DFT results

- AlGaPSb (space group Pmc21): PET-MAD-S 1.6 (machine-learned potential) longitudinal sound speed in the polycrystalline material 5.164 km s⁻¹, polycrystalline transverse sound velocity 2.978 km s⁻¹, elastic Debye temperature θ$_D$ 339.0 K